Formula & Symmetry & Method & Formation energy [eV/atom] \\
\hline
MgScZr$_{2}$ & No. 99 & MACE-MPA-0 (machine-learned potential) & -0.01 \\